Simulation summary

According to r2SCAN, Ac2MnSnS6 [P21/c] has a Mn 3d orbital occupancy per atom of 5.3, an occupied Mn 3d band center relative to the valence band maximum of -2.84 eV, an Ac 6d orbital occupancy per atom of 1.7, an Ac 5f orbital occupancy per atom of 0.4, an occupied Ac 5f band center relative to the valence band maximum of -2.69 eV and a Sn 5s orbital occupancy per atom of 1.2. At the HSE06 level, (C10H10N2I)(PF6) [C2/m] shows a calculated E_g^dir of 4.67 eV, a bandgap calculated with spin–orbit coupling (SOC) of 4.56 eV and a calculated lowest direct energy gap with spin–orbit effects of 4.56 eV. According to r2SCAN+rVV10, FrBi₅S₈ [C2/m, monoclinic] has a V_zz(Fr) of 18.7 ×10²¹ V/m² and an EFG asymmetry parameter η at the Fr site of 0.65. According to r2SCAN, Li₄BiCuO₆ [C2, monoclinic] has an E_form of -1.5 eV atom⁻¹. At the r2SCAN level, CuAl2-type Ta₂Ni shows a closest Ni–Ni contact distance of 2.42 angstrom and a Ta–Ni nearest-neighbor distance of 2.62 angstrom. At the r2SCAN level, Ba₃Au₈Zn₃ [C2/m, monoclinic] shows an average QTAIM atomic volume of Ba of 24.6 Å³, an average QTAIM atomic volume of Au of 25.9 Å³ and an average QTAIM atomic volume of Zn of 15.1 Å³. According to r2SCAN, YNi₂Pt₃ [P6/mmm, hexagonal] has a partial DOS of Y 4d states at E_F per eV and Y atom of 0.31, a partial DOS of Ni 3d states at E_F per eV and Ni atom of 1.03 and a partial DOS of Pt 5d states at E_F per eV and Pt atom of 0.65. According to r2SCAN+rVV10, Sn₄SbTe₇ [P3̄m1, trigonal] has a Sn 5s orbital occupancy per atom of 1.7, a centre of gravity of the occupied Sn 5s states with respect to the Fermi energy of -6.67 eV, a Sn 5p orbital occupancy per atom of 2.2, a Sb 5s orbital occupancy per atom of 1.9, a centre of gravity of the occupied Sb 5s states with respect to the Fermi energy of -8.91 eV and a Sb 5p orbital occupancy per atom of 2.8. At the r2SCAN level, Ba₃CaGa₃ [P6₃/mmc, hexagonal] shows a volume per atom of 34 A^3/atom. At the r2SCAN level, GdLuCu2Ge2 [P3m1] shows a DOS at E_F of 0.15 per eV per atom. According to r2SCAN+rVV10, Ba₃Al₂Se₆ [C2/c, monoclinic] has a second-order elastic constant C11 of 83.7 GPa, a second-order elastic constant C12 of 16.7 GPa, a second-order elastic constant C13 of 15.7 GPa, a second-order elastic constant C22 of 64.9 GPa, a second-order elastic constant C23 of 25.8 GPa and a second-order elastic constant C33 of 47.1 GPa. At the r2SCAN+rVV10 level, CsLiReBr6 [P-31c] shows an absolute value of the nuclear quadrupole coupling constant of lithium of 0.011 MHz, a maximum lithium nuclear quadrupole resonance (NQR) frequency of 0.005 MHz, a V_zz(Re) of 0.20 ×10²¹ V/m², an EFG asymmetry parameter η at the Re site of 0.65, an absolute value of the nuclear quadrupole coupling constant of rhenium of 9.54 MHz and a maximum rhenium nuclear quadrupole resonance (NQR) frequency of 2.67 MHz.